LiAlPI in #160 | DFT-LDA | volume per atom 24.4 Å^3/atom
NbSnPtS6 in #8, -2.4% (010) biaxial strain, out-of-plane dimension fixed | vdW-DF-cx | theoretical band gap E_g 0.00 eV